Computed values

Calculations on an O atom (bonded to 3 Al at 1.87 to 1.93 Å and 1 Ti at 2.20 Å; bonded to the added Al; 2.1 Å into the amorphous Al2O3 from the electrode's outer plane) at Al on N's site (2.1 Å into the amorphous Al2O3 from the electrode's outer plane) in a stack of amorphous Al2O3 between TiN(001) electrodes with 5.2 more O per nm² with r²SCAN ΔSCF (remark: atoms' shifts narrowly missed their lab check; one small model of the interface; the stack has a lower, rebuilt form; includes a wider rearrangement of the stack; atoms move off their sites) yield a core-level O 1s binding-energy shift (relative to the same atom without the defect) of 2.40 eV.

Calculations on an ordered monolayer of the thiol C4H10S (R-SH → RS* + ½ H2, R = butyl) on pristine tetragonal W₂N (001), isostructural with β-Mo₂N (5.46 molecules per nm², 1 per cell) with BEEF-vdW on rev-vdW-DF2 geometries (remark: not checked against measurements; the uncoated surface has a lower, rebuilt form) yield a reaction energy per molecule (from the uncoated surface and the gas, negative if favourable) of -2.10 eV.

Calculations on CH₃-precovered (5.4 nm⁻²), Si-terminated CoSi₂(111) with adsorbed Co(CO)₃(NO) (1.12 nm² cell) with r²SCAN+rVV10//rev-vdW-DF2 (remark: the same calculation in rev-vdW-DF2 missed its lab check on clean surfaces; the surface itself rearranges; it binds differently on the clean surface) yield a change in adsorption energy from the clean surface (positive if weaker) of -0.68 eV.

Calculations on the reaction SiHCl3* → SiHCl2* + Cl* on Ni/Si-terminated NiSi(111) precovered with 1.7 CH2CHCH2 per nm² (1.16 nm² cell) with rev-vdW-DF2 (remark: not checked against measurements) yield a reaction energy (each species adsorbed separately) of -1.49 eV.

Calculations on the reaction Ti-O + H2S → Ti-SH + H-O of one molecule with one Ti-O bond in vitreous TiO₂ (at one 1.96 Å bond picked as typical, with the attacked Ti bonded to 6 O, and the leaving O to 3 Ti at angles of 99° and 102° to the bond, at the transition state) with r²SCAN+rVV10 (remark: a learned potential made the glass; other bonds change too; the attacked bond doesn't fully break) yield an imaginary wavenumber with the rest of the glass held still of 435 cm-1, a distance from the attacked Ti to the leaving O of 2.07 Å, a distance from the attacked Ti to the molecule's S of 2.66 Å, a distance from the molecule's S to the transferred H of 1.46 Å and a distance from the leaving O to the transferred H of 1.33 Å.

With r²SCAN on r²SCAN+rVV10 geometries, we obtain for a Zr atom (in C6H18N3Zr; bonded to 3 N, and to O of the surface) of the adsorbed product of the step O-H* + Zr(NMe2)4 → O-Zr(NMe2)3* + HNMe2 on Ge(100)-(2×1), with one OH and one H on each dimer, and every OH on the same side of the row (coverage 0.78 per nm²) (remark: the product may have lower forms) a Bader charge of Zr (ground state) of 2.40 e, a Bader charge of Zr (with the core hole, counting its charge) of 2.32 e and an adsorbate's gain of Bader electrons with the core hole (which overstates the charge transfer) of 0.30.

Calculations on a perfect crystal of hcp Ru (pulled normal to (10-15) at 0 K with the lateral lattice held and no shear, in its smallest cell, which allows no slip) with DFT (r2SCAN) yield a mean lateral stress (at the highest normal stress, tension positive) of 16.4 GPa.

Calculations on a Ga atom (bonded to 5 O; to 4 O without the defect; 2.84 Å from the defect) at interstitial H (charge -1; as a hydroxyl; nearest metals In at 2.6 Å, In at 2.6 Å, Ga at 2.7 Å, Ga at 2.8 Å and Ga at 3.0 Å) in amorphous 1:2:1 indium-gallium-zinc oxide with HSE06 on r²SCAN geometries (remark: such values missed their lab check; a learned potential made the glass; metals trap two of the electrons, and in HSE06 such forms are almost never as stable as charge +1; includes a lasting rearrangement of the glass; the sign means little, as η is near 1) yield a quadrupole coupling C_Q of ⁷¹Ga of -25.2 MHz.

With HSE06+D3(BJ), we obtain for a Se vacancy with added NH near the interface of amorphous HfO2 on monolayer WSe2 (1.6 Å into the monolayer WSe2 from interface 1) (remark: one site in one model; the passivant doesn't stay bonded at the defect; not checked against measurements) a binding energy (positive if bound) relative to a free NH radical (charge -2 before and after) of 6.08 eV and a binding energy (positive if bound) relative to a free NH radical (Fermi level at the CBM of monolayer WSe2) of 6.08 eV.

Calculations on Al-site Ti adjacent to Al-site Si in wurtzite aluminum nitride (charge -1, C1 symmetry) with DFT (r2SCAN) yield a bond length Si-N (the shortest at the defect) of 1.681 Å and a net spin moment of 3 μB.

Calculations on MgCp2 adsorbed on bare θ-TaN(0001), ending in Ta (coverage 1.12 per nm², intact) with rev-vdW-DF2 (remark: the same calculation in r2SCAN+rVV10 missed its lab check; partly dissociated, with a bond stretched by over 18%; the surface is metastable, as it has a lower form; at best metastable, as a reacted form is lower in r2SCAN+rVV10) yield an adsorption energy (negative if bound) of -4.50 eV.

Calculations on the etch step I(g) → I (on its neighbour Si), with the surface's Si-Si (the named bond) parted, and Si-H formed (the first reaction of I• near the Si-Si dimer bond of (*Si)2(*SiH)SiI) on silicon (100)-(2×1) with a single hydrogen on each dimer atom (1.18 nm² cell) with rev-vdW-DF2//r²SCAN+rVV10 (remark: not checked against measurements; the gas has taken charge in one state, which semilocal DFT tends to put too low; without the halogen atom's spin-orbit coupling) yield an adsorption energy before reaction (negative if bound) of -0.75 eV.